Calculated properties

compound	space group	method	remark	average high-frequency dielectric constant	long-wavelength index of refraction (isotropic average)
InGa4As5	I-4m2	r2SCAN+D4	doubtful	11.85	3.442